Computed values

crystal, symmetry, system, theory, remark, result
"amorphous mixed oxide of indium, gallium and zinc in the atomic proportions 2:1:2", -, "Zn atom (neighbours O at 1.98, 2.00 and 2.02 Å; H at 1.65 Å; nearest metal Ga at 2.94 Å; 1.65 Å from the defect) at an O vacancy holding one H (charge +1; as H on metal; the missing O was bonded to 1 Ga and 3 Zn; nearest metals Zn at 2.0 Å, Zn at 2.2 Å, Ga at 2.3 Å, Zn at 2.7 Å and Zn at 3.3 Å)", r2SCAN ΔSCF, "not checked against measurements; a learned potential made the glass; without the cell's charged background, about 0.2 eV higher per unit of positive charge", zinc 2p core-level binding energy minus its mean value in the film without defects 0.13 eV
amorphous gallium zinc oxide with an atomic Ga:Zn ratio of 1:2, -, "Zn atom (with a share of the trapped electrons; neighbours O at 1.94, 2.02 and 2.20 Å; nearest metal Ga at 2.60 Å; 1.49 Å from the defect) at an O vacancy (charge 0; the missing O was bonded to 1 Ga and 3 Zn; nearest metals Zn at 1.5 Å, Ga at 1.7 Å, Zn at 2.2 Å, Zn at 2.2 Å and Zn at 3.3 Å)", HSE06 ΔSCF on r2SCAN geometries, not checked against measurements; a learned potential made the glass, zinc 2p core-level binding energy minus its mean value in the film without defects -0.13 eV
amorphous In-Ga-Zn oxide (In:Ga:Zn = 2:3:1), -, "Zn atom (neighbours O at 1.92, 1.95, 2.15 and 2.44 Å; H at 1.65 Å; nearest metal In at 3.03 Å; 1.65 Å from the defect) at interstitial H (charge -1; as H on metal; nearest metals Zn at 1.6 Å, Ga at 1.7 Å, Ga at 3.2 Å, Ga at 3.5 Å and Zn at 3.6 Å)", r2SCAN ΔSCF, "not checked against measurements; a learned potential made the glass; usually not the lowest form at this charge; without the cell's charged background, about 0.2 eV higher per unit of positive charge", zinc 2p core-level binding energy minus its mean value in the film without defects -0.31 eV
amorphous In-Ga-Zn oxide (In:Ga:Zn = 1:1:2), -, "Zn atom (with a share of the trapped electrons; neighbours O at 1.96, 2.01 and 2.10 Å; nearest metal In at 2.75 Å; 1.94 Å from the defect) at an O vacancy with one H 4.3 Å away (charge -1; as H on metal; the missing O was bonded to 2 In and 2 Zn; the metals nearest to the vacant site are In at 1.7 Å, Zn at 1.9 Å, Zn at 2.0 Å, Zn at 2.6 Å and Zn at 3.3 Å)", r2SCAN ΔSCF, "not checked against measurements; a learned potential made the glass; it may ionize in a larger cell; metals trap two of the electrons, and in HSE06 such forms are almost never as stable as charge +1; includes a lasting rearrangement of the glass; without the cell's charged background, about 0.2 eV higher per unit of positive charge", zinc 2p core-level binding energy minus its mean value in the film without defects -0.21 eV
amorphous gallium zinc oxide with an atomic Ga:Zn ratio of 1:1, -, "Zn atom (neighbours O at 1.95, 1.95 and 2.04 Å; H at 1.59 Å; nearest metal Zn at 2.98 Å; 1.59 Å from the defect) at interstitial H (charge -1; as H on metal; nearest metals Zn at 1.6 Å, Ga at 2.1 Å, Ga at 2.4 Å, Zn at 3.0 Å and Zn at 3.1 Å)", LAK ΔSCF on r2SCAN geometries, "not checked against measurements; a learned potential made the glass; usually not the lowest form at this charge; without the cell's charged background, about 0.2 eV higher per unit of positive charge", zinc 2p core-level binding energy minus its mean value in the film without defects -0.46 eV
amorphous Al2O3 on an amorphous InGaZnO4 substrate, -, Zn atom (bonded to 5 O at 1.94 to 2.29 Å; 3.4 Å from the defect's centre; 0.5 Å into the amorphous InGaZnO4 from the interface) at C on O's site with added H (charge +5; 2.7 Å into the amorphous InGaZnO4 from the interface) in a stack, HSE06 ΔSCF, atoms' shifts narrowly missed their lab check; one small model of the interface; includes a wider rearrangement of the stack; atoms move off their sites, Zn 2p chemical shift relative to the same atom in the absence of the defect 2.07 eV
bixbyite In2O3, Ia-3, "C on O's site next to Zn on In's site, charge +3, on the In site with 6 O at 2.13 to 2.23 Å, atom: Zn with 1 C at 1.91 Å and 3 O at 1.95 to 1.98 Å, part of the defect", HSE06 ΔSCF on r2SCAN geometries, "such values missed their lab check, which had only other elements", Zn 2p core-level binding energy shift relative to substitutional Zn on the In site in charge state -1 1.85 eV
amorphous Al2O3 on an amorphous In3GaZn2O8 substrate, -, Zn atom (bonded to 4 O at 1.90 to 2.02 Å; 3.4 Å from the defect's centre; 1.9 Å into the amorphous In3GaZn2O8 from the interface) at an O vacancy with added 2 H (charge +4; 2.3 Å into the amorphous In3GaZn2O8 from the interface) in a stack, HSE06 ΔSCF, atoms' shifts narrowly missed their lab check; one small model of the interface; includes a wider rearrangement of the stack; an unsure alignment; the passivant doesn't stay bonded at the defect; the defect has rebonded away from its first site, core-level shift (CLS) of Zn 2p from its mean binding energy inside the pristine (defect-free) amorphous In3GaZn2O8 0.23 eV
amorphous In-Ga-Zn oxide (In:Ga:Zn = 1:3:2), -, "Zn atom (with a share of the trapped electrons; neighbours O at 1.97, 2.04 and 2.13 Å; nearest metal In at 2.57 Å; 2.4 Å from the defect) at interstitial H (charge -1; as a hydroxyl; nearest metals Zn at 2.4 Å, Zn at 2.4 Å, Zn at 2.4 Å, Ga at 2.6 Å and In at 2.7 Å)", HSE06 ΔSCF on r2SCAN geometries, "not checked against measurements; a learned potential made the glass; metals trap two of the electrons, and in HSE06 such forms are almost never as stable as charge +1; includes a lasting rearrangement of the glass; without the cell's charged background, about 0.2 eV higher per unit of positive charge", zinc 2p core-level binding energy minus its mean value in the film without defects -0.52 eV
amorphous indium zinc oxide with an atomic In:Zn ratio of 2:1, -, "Zn atom (with a share of the trapped electrons; neighbours O at 1.90, 1.94 and 2.19 Å; nearest metal In at 2.72 Å; 1.76 Å from the defect) at an O vacancy with one H 3.8 Å away (charge -1; as H on metal; the missing O was bonded to 3 In and 1 Zn; the metals nearest to the vacant site are Zn at 1.8 Å, In at 1.8 Å, In at 2.2 Å, Zn at 2.9 Å and In at 3.2 Å)", LAK ΔSCF on r2SCAN geometries, "not checked against measurements; a learned potential made the glass; it may ionize in a larger cell; metals trap two of the electrons, and in HSE06 such forms are almost never as stable as charge +1; without the cell's charged background, about 0.2 eV higher per unit of positive charge", zinc 2p core-level binding energy minus its mean value in the film without defects -0.07 eV
"amorphous mixed oxide of indium, gallium and zinc in the atomic proportions 3:2:1", -, "Zn atom (neighbours O at 1.94, 1.97, 2.02 and 2.08 Å; nearest metal In at 3.00 Å; 2.35 Å from the defect) at an O vacancy (charge +2; the missing O was bonded to 1 Ga and 3 Zn; nearest metals Zn at 2.4 Å, Zn at 2.5 Å, Zn at 2.6 Å, Ga at 2.7 Å and In at 3.1 Å)", HSE06 ΔSCF on r2SCAN geometries, "not checked against measurements; a learned potential made the glass; without the cell's charged background, about 0.2 eV higher per unit of positive charge", zinc 2p core-level binding energy minus its mean value in the film without defects 0.28 eV
"amorphous mixed oxide of indium, gallium and zinc in the atomic proportions 3:1:1", -, "Zn atom (with a share of the trapped electrons; neighbours O at 1.95 and 2.04 Å; H at 1.68 Å; nearest metal In at 2.57 Å; 1.68 Å from the defect) at an O vacancy holding one H (charge -1; as H on metal; the missing O was bonded to 2 In and 2 Zn; nearest metals Zn at 1.7 Å, Zn at 1.9 Å, In at 2.4 Å, Zn at 2.5 Å and Ga at 3.2 Å)", r2SCAN ΔSCF, "not checked against measurements; a learned potential made the glass; it may ionize in a larger cell; metals trap two of the electrons, and in HSE06 such forms are almost never as stable as charge +1; includes a lasting rearrangement of the glass; without the cell's charged background, about 0.2 eV higher per unit of positive charge", zinc 2p core-level binding energy minus its mean value in the film without defects 0.18 eV